Computed values

When a H interstitial complexed with an As vacancy defect in cubic boron arsenide (charge +1, C3v symmetry) is calculated with HSE06 at r²SCAN's lattice, the defect bond length d_H-B from a single-k-point calculation in the 64-site supercell is 1.205 Å.